Q: What does r2SCAN meta-GGA give for Sc2GeTe (I-42d, no. 122)?
A: The enthalpy of formation is -0.69 eV atom⁻¹.

Q: What does PET-OMat-S (machine-learned potential) give for PbB2Te4 (I422)?
A: The enthalpy of formation is 0.13 eV atom⁻¹.